Computed values

## Hf<sub>3</sub>Re<sub>2</sub>Tl (space group P4/mmm)
DFT-r2SCAN results
interband ε<sub>2</sub> at 0.5 eV: 9.1
interband ε<sub>2</sub> at 0.75 eV: 23
interband ε<sub>2</sub> at 1 eV: 21
interband ε<sub>2</sub> at 1.25 eV: 20
interband ε<sub>2</sub> at 1.5 eV: 16
interband ε<sub>2</sub> at 2 eV: 21

## YTi<sub>2</sub>Ru<sub>3</sub> (space group P4/mmm)
DFT-r2SCAN results
(ρλ)_max (worst transport axis): 16.2 ×10⁻¹⁶ Ω m²